First-principles data

MgNiMn2O6 (space group R-3) | r²SCAN+U | calculated minimum direct band gap: 2.58 eV
BaLu2Te4 (space group Pnma) | DFT-HSE06 | calculated minimum direct band gap: 1.40 eV | calculated band gap in the presence of spin-orbit coupling: 1.14 eV
ordered Mg0.75Zn1.25PtO4 (space group Cm) | DFT-HSE06 | calculated minimum direct band gap: 2.84 eV | calculated band gap in the presence of spin-orbit coupling: 2.77 eV | crystallographic density Dx: 7.70 g/cm^3 | ΔE vs. competing phases: 22 meV/atom
Ba3NbVO7(O2) (space group P1) | DFT-HSE06 | calculated minimum direct band gap: 5.11 eV | calculated band gap in the presence of spin-orbit coupling: 5.10 eV